First-principles data

We ran r2SCAN on B$_6$P in #166 and found that its 298 K rms displacement ⟨u_c²⟩^(1/2) of boron atoms is 0.057 Å, its rms thermal displacement of B atoms normal to the c axis at 298 K is 0.057 Å, its 298 K rms displacement ⟨u_c²⟩^(1/2) of phosphorus atoms is 0.054 Å and its rms thermal displacement of P atoms normal to the c axis at 298 K is 0.047 Å.